compound	case	theory	remark	Hf 4f7/2 binding energy shift relative to the substrate peak [eV]	initial-state contribution to the Hf 4f7/2 core-level shift relative to the substrate peak [eV]	final-state contribution to the Hf 4f7/2 core-level shift relative to the substrate peak [eV]
amorphous HfO2 surface with F at an areal density of 6.7 atoms/nm²	surface Hf atom (bonded to 3 O and 4 F, and to N of the adsorbate; 2.7 Å below the adsorbate-free surface's top heavy atom) beside intact adsorbed N2, surface coverage 0.84 nm⁻²	r²SCAN ΔSCF on r²SCAN+rVV10 geometries	its lab check passed, but had no case like this; one small patch, and a learned potential made the glass; the surface is metastable, as it has a lower form; less sure for a transition metal in a compound	0.94	0.72	0.22